| crystal | space group | functional | calculated E_gap [eV] |
|---|---|---|---|
| K₂C₂O₅ | C2 | an optimally tuned hybrid | 9.69 |